First-principles data

Q: What does r²SCAN give for W4Ta2CN5 (space group P3m1, no. 156)?
A: The near-Fermi-level density of states (DOS, window half-width ≈ 0.4 eV) is 0.329 states/eV per atom.

Q: What does PBEsol give for Ta substituting for Zr (site 2 of 3) in ordered Zr0.75Ti0.25Sb0.5As0.5 (space group P3m1, no. 156) (1/12 substitution)?
A: The near-Fermi-level density of states (DOS, window half-width ≈ 0.4 eV) is 0.354 states/eV per atom.

Q: What does r2SCAN+D3(BJ)-ATM give for epsilon-W2C?
A: The near-Fermi-level density of states (DOS, window half-width ≈ 0.4 eV) is 0.525 states/eV per atom.

Task: estimate the r2SCAN+D3(BJ) result for Ba2Au6SiGe (space group P4mm).
Answer: near-Fermi-level density of states (DOS, window half-width ≈ 0.4 eV) 0.399 states/eV per atom

Task: estimate the WC result for Sn substituting for Ga in Ga2In (space group Fd-3m, no. 227) (1/16 substitution) (remark: doubtful).
Answer: near-Fermi-level density of states (DOS, window half-width ≈ 0.4 eV) 0.433 states/eV per atom

Task: estimate the PBEsol result for Zn substituting for Rh in AuPd2RhBa6 (space group R3, no. 146) (1/4 substitution).
Answer: near-Fermi-level density of states (DOS, window half-width ≈ 0.4 eV) 0.644 states/eV per atom

Q: What does PBEsol give for a neutral K vacancy (site 2 of 2) in K3ZrTa2O9 (space group P-3m1) (45-atom cell)?
A: The near-Fermi-level density of states (DOS, window half-width ≈ 0.4 eV) is 0.447 states/eV per atom.

Task: estimate the PBEsol result for Sn4InPd3La2 (space group P-4m2, no. 115).
Answer: near-Fermi-level density of states (DOS, window half-width ≈ 0.4 eV) 0.397 states/eV per atom

Task: estimate the PBEsol result for In9GaSn2 (space group Pmmm) (remark: doubtful: the k-mesh, or the interpolation on it, may be too coarse).
Answer: near-Fermi-level density of states (DOS, window half-width ≈ 0.4 eV) 0.398 states/eV per atom

Task: estimate the r2SCAN+SOC result for Y substituting for Sn in Cu3Sn (space group P63/mmc) (1 in 6).
Answer: near-Fermi-level density of states (DOS, window half-width ≈ 0.4 eV) 0.285 states/eV per atom

Task: estimate the r²SCAN result for Fe substituting for Mn (3-fold site) in Mn23C6 (space group Fm-3m, no. 225) (1/23 substitution) (remark: doubtful).
Answer: near-Fermi-level density of states (DOS, window half-width ≈ 0.4 eV) 0.712 states/eV per atom, electron spin polarization in an energy window around E_F 2.54 %, net spin magnetization integrated over the cell 26.11 Bohr magnetons and largest on-site spin moment 3.580 Bohr magnetons

Q: What does r2SCAN+SOC give for Pd3Pt3Rh (space group R-3, no. 148)?
A: The near-Fermi-level density of states (DOS, window half-width ≈ 0.4 eV) is 1.489 states/eV per atom.

Task: estimate the LDA result for Se substituting for S (next to 5 Cd and 1 Sn) in Cd3SnS4 (space group P4/mmm) (1 in 16).
Answer: near-Fermi-level density of states (DOS, window half-width ≈ 0.4 eV) 0.145 states/eV per atom

Task: estimate the r2SCAN+rVV10 result for W7Ni6 (space group R-3m).
Answer: near-Fermi-level density of states (DOS, window half-width ≈ 0.4 eV) 0.912 states/eV per atom

Q: What does r2SCAN-L give for Sn substituting for Sb (site 3 of 3) in AgIr3La2Sb4 (space group C222, no. 21) (1/12 substitution)?
A: The near-Fermi-level density of states (DOS, window half-width ≈ 0.4 eV) is 0.491 states/eV per atom.

Q: What does HSE06 give for Co3NiSi2 (space group Pmn21)?
A: The near-Fermi-level density of states (DOS, window half-width ≈ 0.4 eV) is 0.246 states/eV per atom, the electron spin polarization in an energy window around E_F is -3.52 % and the largest on-site spin moment is 1.600 Bohr magnetons.